Computed values

## MgCdZnTe3 (P3m1)
r2SCAN meta-GGA results
total (electronic + ionic) dielectric constant: 10

## Ti3CrMo2N6 (P-6), -0.75% equibiaxial strain in (0001)
DFT (PBEsol) results
average volume per atom: 10 Å3/atom